First-principles data

When La2Pd3Ga4Si [P-4m2] is calculated with DFT (r2SCAN), the average QTAIM charge of La is 1.58 e, the average QTAIM charge of Pd is -1.01 e, the average QTAIM charge of Ga is 0.09 e and the average QTAIM charge of Si is -0.48 e.